DFT results

At the r2SCAN level, Al-doped monoclinic ZrO2 (P21/c) with Al on 6.25% of cation sites and charge-compensating vacancies on 1.56% of O sites (coherent with the (001) plane of the polar phase at -3% biaxial strain, in its own most stable orientation, one SQS supercell (Zr30Al2O63)) (remark: not checked against measurements) shows an ε_r^S (static, mean) of 19.1, a clamped out-of-plane static dielectric constant with the long axis normal to the film and the 2-fold axis in-plane of 16.2, an ε_∞ (mean) of 4.77, a smallest eigenvalue of the static ε_r tensor at zero strain change of 15.7, an intermediate principal static κ at fixed strain of 20.0 and a maximum principal value of the clamped static dielectric tensor (constant strain) of 21.5.

At the LDA level, polar orthorhombic (Pca21) Hf0.5Zr0.5O2 with Ga on 12.5% of the cation sites and compensating vacancies on 3.12% of the O sites ((001) film, +2% biaxial strain, one Hf14Zr14Ga4O62 SQS) (remark: not checked against measurements; the polar phase is strongly distorted) shows an ε_r^S (static, mean) of 25.6, a film k value (static, out-of-plane, fixed strain) of 28.1, an ε_∞ (mean) of 5.14, a static dielectric tensor component ε_11 at fixed strain, with 1 along the long axis a of 21.0, a constant-strain static dielectric constant, b-axis component of 27.8 and a low-frequency dielectric constant along [001], the polar axis, at constant strain of 28.1.

At the r²SCAN+rVV10 with PBEsol's Born charges and ε∞ level, Ruddlesden-Popper Sr2TiO4 with 2 Al for Ti and 1 O vacancy in 4 formula units (lowest arrangement found, stress-free, space group Cmmm, the ideal Ruddlesden-Popper cell's axes a ≤ b, single domain at 0 K and fixed strain) (remark: this method missed its lab check) shows an orientationally averaged static dielectric constant of 30.5, a static ε_r (E ∥ a) of 39.3, a static dielectric tensor component ε_bb of 39.1 and a static permittivity ε_c of 13.3.

At the HSE06 level, Tb-doped monoclinic ZrO2 (P21/c) with Tb on 6.25% of cation sites and charge-compensating vacancies on 1.56% of O sites (no applied stress, one SQS realization with cell contents Zr30Tb2O63) shows an ε_r^S (static, mean) of 19.1, a smallest eigenvalue of the static ε_r tensor at zero strain change of 16.5, an intermediate principal static κ at fixed strain of 19.5 and a maximum principal value of the clamped static dielectric tensor (constant strain) of 21.2.

At the HSE06 level, Pca2_1 ZrO2:Ca with 3.12% Ca on the cation sublattice and 1.56% compensating plus 3.12% uncompensated V_O on the O sublattice (no applied stress, one SQS realization with cell contents Zr31CaO61) (remark: not checked against measurements) shows an ε_r^S (static, mean) of 25.5, an ε_∞ (mean) of 4.97, a static dielectric tensor component ε_11 at fixed strain, with 1 along the long axis a of 21.2, a constant-strain static dielectric constant, b-axis component of 26.2 and a low-frequency dielectric constant along [001], the polar axis, at constant strain of 29.2.

According to PBEsol, In-doped, O-deficient tetragonal HfO2 (P42/nmc) with In on 18.8% of cation sites and compensating vacancies on 4.69% of O sites (no applied stress, one SQS realization with cell contents Hf26In6O61) (remark: the same calculation in r2SCAN+rVV10 missed its lab check; the tetragonal cell is distorted, and is tetragonal only on average) has an ε_r^S (static, mean) of 25.1, a smallest eigenvalue of the static ε_r tensor at zero strain change of 23.1, an intermediate principal static κ at fixed strain of 24.7 and a maximum principal value of the clamped static dielectric tensor (constant strain) of 27.5.

At the LDA level, polar orthorhombic (Pca21) Hf0.5Zr0.5O2 ((101) film at 0% biaxial strain, one quasi-random Hf16Zr16O64 cell) (remark: not checked against measurements) shows an ε_r^S (static, mean) of 22.7, a film k value (static, out-of-plane, fixed strain) of 21.7, an ε_∞ (mean) of 5.33, a static dielectric tensor component ε_11 at fixed strain, with 1 along the long axis a of 20.1, a constant-strain static dielectric constant, b-axis component of 25.1 and a low-frequency dielectric constant along [001], the polar axis, at constant strain of 23.0.

According to r²SCAN+rVV10, monoclinic (P21/c) HfO2 with Y on 18.8% of the cation sites and compensating vacancies on 4.69% of the O sites (stress-free, one quasi-random Hf26Y6O61 cell) has an ε_r^S (static, mean) of 16.6, a smallest eigenvalue of the static ε_r tensor at zero strain change of 14.8, an intermediate principal static κ at fixed strain of 17.1 and a maximum principal value of the clamped static dielectric tensor (constant strain) of 18.0.

According to r²SCAN+rVV10, the tetragonal P42/nmc phase of Hf0.5Zr0.5O2 with 3.12% of the O sublattice left vacant without charge compensation (no applied stress, one SQS realization with cell contents Hf16Zr16O62) (remark: this method missed its lab check) has an ε_r^S (static, mean) of 59.6, a smallest eigenvalue of the static ε_r tensor at zero strain change of 18.0, an intermediate principal static κ at fixed strain of 79.8 and a maximum principal value of the clamped static dielectric tensor (constant strain) of 81.1.

According to HSE06, monoclinic (P21/c) Hf0.25Zr0.75O2 with uncompensated vacancies on 6.25% of the O sites (stress-free, one quasi-random Zr24Hf8O60 cell) (remark: not checked against measurements) has an ε_r^S (static, mean) of 19.1, an ε_∞ (mean) of 5.38, a smallest eigenvalue of the static ε_r tensor at zero strain change of 15.9, an intermediate principal static κ at fixed strain of 19.7 and a maximum principal value of the clamped static dielectric tensor (constant strain) of 21.7.

At the r2SCAN level, tetragonal HfO2 (P42/nmc) (+3% biaxial strain relative to the polar phase's (101) plane, lowest-energy orientation for this phase) (remark: the same calculation in r2SCAN+rVV10 missed its lab check; the tetragonal cell is distorted, and is tetragonal only on average) shows an ε_r^S (static, mean) of 25.4, a static ε^S_33 in the film frame, fourfold axis at ~45° to the film normal of 23.4, a smallest eigenvalue of the static ε_r tensor at zero strain change of 18.7, an intermediate principal static κ at fixed strain of 27.5 and a maximum principal value of the clamped static dielectric tensor (constant strain) of 29.9.

According to r²SCAN+rVV10, the monoclinic P21/c phase of Hf0.5Zr0.5O2 with 4.69% uncompensated vacancies on the O sublattice (no applied stress, one SQS realization with cell contents Hf16Zr16O61) (remark: not checked against measurements) has an ε_r^S (static, mean) of 19.0, an ε_∞ (mean) of 5.43, a smallest eigenvalue of the static ε_r tensor at zero strain change of 15.6, an intermediate principal static κ at fixed strain of 19.6 and a maximum principal value of the clamped static dielectric tensor (constant strain) of 21.9.

At the PBEsol level, Mg-doped monoclinic HfO2 (P21/c) with Mg on 6.25% of cation sites and charge-compensating vacancies on 3.12% of O sites (coherent with the (001) plane of the polar phase at +2% biaxial strain, in its own most stable orientation, one SQS supercell (Hf30Mg2O62)) (remark: not checked against measurements) shows an ε_r^S (static, mean) of 17.5, a strain-clamped static permittivity along the film normal, with both the long axis and the twofold axis in the plane of the film of 19.2, an ε_∞ (mean) of 4.80, a smallest eigenvalue of the static ε_r tensor at zero strain change of 15.2, an intermediate principal static κ at fixed strain of 17.9 and a maximum principal value of the clamped static dielectric tensor (constant strain) of 19.2.

According to r2SCAN, Sr-doped monoclinic Hf0.5Zr0.5O2 (P21/c) with Sr on 3.12% of cation sites and charge-compensating vacancies on 1.56% of O sites (coherent with the (111) plane of the polar phase at 0% biaxial strain, in its own most stable orientation, one SQS supercell (Zr16Hf15SrO63)) (remark: not checked against measurements; the monoclinic phase is strongly distorted) has an ε_r^S (static, mean) of 27.3, a clamped static ε_⊥, with the long axis at approx. 55° and the twofold axis at approx. 55° to the film normal and the normal within its acute angle of 22.7, an ε_∞ (mean) of 4.64, a smallest eigenvalue of the static ε_r tensor at zero strain change of 16.9, an intermediate principal static κ at fixed strain of 24.7 and a maximum principal value of the clamped static dielectric tensor (constant strain) of 40.4.

At the LDA level, Y,F-codoped monoclinic ZrO2 (P21/c) with Y on 3.12% of cation sites and F on 1.56% of anion sites (no applied stress, one SQS realization with cell contents Zr31YO63F) shows an ε_r^S (static, mean) of 19.2, a smallest eigenvalue of the static ε_r tensor at zero strain change of 15.8, an intermediate principal static κ at fixed strain of 20.1 and a maximum principal value of the clamped static dielectric tensor (constant strain) of 21.8.

According to PBEsol, perovskite SrTiO3 with 1 Mg for Ti and 2 La for Sr in 4 formula units (lowest arrangement found, stress-free, space group P1, pseudocubic axes a ≤ b ≤ c, single domain at 0 K and fixed strain) (remark: the same calculation in r2SCAN+rVV10 missed its lab check; the cell is polar, so this may be a frozen ferroelectric's response; omits the quantum motion that keeps real SrTiO3 non-polar) has an orientationally averaged static dielectric constant of 90.1, a static ε_r (E ∥ a) of 151, a static dielectric tensor component ε_bb of 59.5 and a static permittivity ε_c of 60.3.

According to r²SCAN+rVV10, Sr-doped, O-deficient tetragonal HfO2 (P42/nmc) with Sr on 3.12% of cation sites and compensating vacancies on 1.56% of O sites (coherent with the (111) plane of the polar phase at -3% biaxial strain, in its own most stable orientation, one SQS supercell (Hf31SrO63)) (remark: this method missed its lab check; the tetragonal cell is distorted, and is tetragonal only on average) has an ε_r^S (static, mean) of 22.9, a static ε^S_33 in the film frame, fourfold axis at ~55° to the film normal of 19.4, a smallest eigenvalue of the static ε_r tensor at zero strain change of 17.6, an intermediate principal static κ at fixed strain of 21.1 and a maximum principal value of the clamped static dielectric tensor (constant strain) of 29.9.

At the PBEsol level, Si-doped tetragonal ZrO2 (P42/nmc) with 3.12% of the cation sites substituted (no applied stress, one SQS realization with cell contents Zr31SiO64) (remark: the same calculation in r2SCAN+rVV10 missed its lab check) shows an ε_r^S (static, mean) of 43.6, a smallest eigenvalue of the static ε_r tensor at zero strain change of 21.7, an intermediate principal static κ at fixed strain of 54.1 and a maximum principal value of the clamped static dielectric tensor (constant strain) of 54.9.

According to r²SCAN+rVV10, polar orthorhombic (Pca21) Hf0.5Zr0.5O2 with Mg on 3.12% of the cation sites and compensating vacancies on 1.56% of the O sites (no applied stress, one SQS realization with cell contents Zr16Hf15MgO63) has an ε_r^S (static, mean) of 22.9, a static dielectric tensor component ε_11 at fixed strain, with 1 along the long axis a of 19.8, a constant-strain static dielectric constant, b-axis component of 24.2 and a low-frequency dielectric constant along [001], the polar axis, at constant strain of 24.6.

At the r²SCAN+rVV10 level, Sc-doped, O-deficient tetragonal ZrO2 (P42/nmc) with Sc on 6.25% of cation sites and compensating vacancies on 1.56% of O sites (coherent with the (001) plane of the polar phase at -1% biaxial strain, in its own most stable orientation, one SQS supercell (Zr30Sc2O63)) (remark: this method missed its lab check) shows an ε_r^S (static, mean) of 41.2, a clamped out-of-plane static dielectric constant with the c axis lying in the film plane of 53.9, a smallest eigenvalue of the static ε_r tensor at zero strain change of 19.2, an intermediate principal static κ at fixed strain of 49.1 and a maximum principal value of the clamped static dielectric tensor (constant strain) of 55.4.

According to PBEsol, Ba-doped, O-deficient tetragonal ZrO2 (P42/nmc) with Ba on 3.12% of cation sites and compensating vacancies on 1.56% of O sites (no applied stress, one SQS realization with cell contents Zr31BaO63) (remark: the same calculation in r2SCAN+rVV10 missed its lab check; the cell is held, and may deform if free; linear only in small fields; functionals disagree widely) has an ε_r^S (static, mean) of 138.9, a smallest eigenvalue of the static ε_r tensor at zero strain change of 23.2, an intermediate principal static κ at fixed strain of 118.9 and a maximum principal value of the clamped static dielectric tensor (constant strain) of 274.5.

At the r2SCAN level, Ca-doped, O-deficient tetragonal HfO2 (P42/nmc) with Ca on 6.25% of cation sites and compensating vacancies on 3.12% of O sites (coherent with the (111) plane of the polar phase at -2% biaxial strain, in its own most stable orientation, one SQS supercell (Hf30Ca2O62)) (remark: the same calculation in r2SCAN+rVV10 missed its lab check; the tetragonal cell is distorted, and is tetragonal only on average) shows an ε_r^S (static, mean) of 23.0, a static ε^S_33 in the film frame, fourfold axis at ~55° to the film normal of 25.5, a smallest eigenvalue of the static ε_r tensor at zero strain change of 20.7, an intermediate principal static κ at fixed strain of 22.6 and a maximum principal value of the clamped static dielectric tensor (constant strain) of 25.7.

At the PBEsol level, Hf0.5Zr0.5O2:(Gd,F) in the polar Pca2₁ phase, 3.12% cation-site Gd and 1.56% anion-site F (no applied stress, one SQS realization with cell contents Zr16Hf15GdO63F) shows an ε_r^S (static, mean) of 24.2, a static dielectric tensor component ε_11 at fixed strain, with 1 along the long axis a of 21.2, a constant-strain static dielectric constant, b-axis component of 26.5 and a low-frequency dielectric constant along [001], the polar axis, at constant strain of 24.9.

At the PBEsol level, tetragonal (P42/nmc) HfO2 co-doped with 6.25 at.% Sc and 6.25 at.% Nb (cation basis) (no applied stress, one SQS realization with cell contents Hf28Sc2Nb2O64) (remark: the same calculation in r2SCAN+rVV10 missed its lab check; the tetragonal cell is distorted, and is tetragonal only on average; the cell is held, and may deform if free; linear only in small fields; functionals disagree widely) shows an ε_r^S (static, mean) of 48.6, a smallest eigenvalue of the static ε_r tensor at zero strain change of 19.4, an intermediate principal static κ at fixed strain of 55.5 and a maximum principal value of the clamped static dielectric tensor (constant strain) of 70.8.

At the PBEsol level, Sm-doped, O-deficient tetragonal HfO2 (P42/nmc) with Sm on 6.25% of cation sites and compensating vacancies on 1.56% of O sites (no applied stress, one SQS realization with cell contents Hf30Sm2O63) (remark: the same calculation in r2SCAN+rVV10 missed its lab check; the tetragonal cell is distorted, and is tetragonal only on average) shows an ε_r^S (static, mean) of 35.9, a smallest eigenvalue of the static ε_r tensor at zero strain change of 22.7, an intermediate principal static κ at fixed strain of 38.1 and a maximum principal value of the clamped static dielectric tensor (constant strain) of 46.8.

At the HSE06 level, tetragonal (P42/nmc) ZrO2 co-doped with 6.25 at.% Gd and 6.25 at.% Ta (cation basis) (no applied stress, one SQS realization with cell contents Zr28Gd2Ta2O64) (remark: the same calculation in r2SCAN+rVV10 missed its lab check) shows an ε_r^S (static, mean) of 63.6, a smallest eigenvalue of the static ε_r tensor at zero strain change of 20.5, an intermediate principal static κ at fixed strain of 65.5 and a maximum principal value of the clamped static dielectric tensor (constant strain) of 104.9.

At the PBEsol level, polar orthorhombic (Pca21) Hf0.5Zr0.5O2 with Sr on 3.12% of the cation sites and compensating vacancies on 1.56% of the O sites (stress-free, one quasi-random Zr16Hf15SrO63 cell) shows an ε_r^S (static, mean) of 24.5, a static dielectric tensor component ε_11 at fixed strain, with 1 along the long axis a of 21.5, a constant-strain static dielectric constant, b-axis component of 26.2 and a low-frequency dielectric constant along [001], the polar axis, at constant strain of 25.7.

According to r2SCAN, tetragonal (P42/nmc) Hf0.5Zr0.5O2 with Gd on 12.5% of the cation sites, Ti on 6.25% of the cation sites and compensating vacancies on 3.12% of the O sites (stress-free, one quasi-random Hf13Zr13Gd4Ti2O62 cell) (remark: the same calculation in r2SCAN+rVV10 missed its lab check; the tetragonal cell is distorted, and is tetragonal only on average) has an ε_r^S (static, mean) of 32.6, a smallest eigenvalue of the static ε_r tensor at zero strain change of 21.6, an intermediate principal static κ at fixed strain of 34.2 and a maximum principal value of the clamped static dielectric tensor (constant strain) of 41.9.

At the LDA level, polar orthorhombic (Pca21) Hf0.5Zr0.5O2 with Ca on 6.25% of the cation sites and compensating vacancies on 3.12% of the O sites ((001) film at +2% biaxial strain, one quasi-random Hf15Zr15Ca2O62 cell) (remark: not checked against measurements) shows an ε_r^S (static, mean) of 24.4, a film k value (static, out-of-plane, fixed strain) of 25.6, an ε_∞ (mean) of 5.17, a static dielectric tensor component ε_11 at fixed strain, with 1 along the long axis a of 21.4, a constant-strain static dielectric constant, b-axis component of 26.3 and a low-frequency dielectric constant along [001], the polar axis, at constant strain of 25.6.

According to PBEsol, tetragonal (P42/nmc) HfO2 with Ba on 3.12% of the cation sites and compensating vacancies on 1.56% of the O sites (clamped to the polar phase's (111) plane at -2% biaxial strain, in its own lowest orientation, one quasi-random Hf31BaO63 cell) (remark: the same calculation in r2SCAN+rVV10 missed its lab check; the tetragonal cell is distorted, and is tetragonal only on average) has an ε_r^S (static, mean) of 28.2, a static ε^S_33 in the film frame, fourfold axis at ~55° to the film normal of 29.4, a smallest eigenvalue of the static ε_r tensor at zero strain change of 21.3, an intermediate principal static κ at fixed strain of 29.4 and a maximum principal value of the clamped static dielectric tensor (constant strain) of 34.0.

According to HSE06, polar orthorhombic (Pca21) ZrO2 with Mn on 3.12% of the cation sites and compensating vacancies on 1.56% of the O sites (no applied stress, one SQS realization with cell contents Zr31MnO63) has an ε_r^S (static, mean) of 24.7, a static dielectric tensor component ε_11 at fixed strain, with 1 along the long axis a of 20.9, a constant-strain static dielectric constant, b-axis component of 26.1 and a low-frequency dielectric constant along [001], the polar axis, at constant strain of 27.0.

According to r²SCAN+rVV10, Sc-doped, O-deficient tetragonal Hf0.5Zr0.5O2 (P42/nmc) with Sc on 6.25% of cation sites and compensating vacancies on 1.56% of O sites (coherent with the (111) plane of the polar phase at -3% biaxial strain, in its own most stable orientation, one SQS supercell (Hf15Zr15Sc2O63)) (remark: this method missed its lab check; the tetragonal cell is distorted, and is tetragonal only on average) has an ε_r^S (static, mean) of 21.4, a static ε^S_33 in the film frame, fourfold axis at ~55° to the film normal of 18.1, a smallest eigenvalue of the static ε_r tensor at zero strain change of 16.4, an intermediate principal static κ at fixed strain of 20.9 and a maximum principal value of the clamped static dielectric tensor (constant strain) of 26.9.